Li7Fe6O12F (R-3, #148) by r2SCAN+U -> E_form -2.03 eV atom⁻¹
RbMnFeF6 (Pmmm, #47) by r2SCAN+rVV10 -> density ρ 3.89 g cm⁻³, E_hull (compound itself excluded from the hull) 18 meV/atom, cohesive energy 4.47 eV atom⁻¹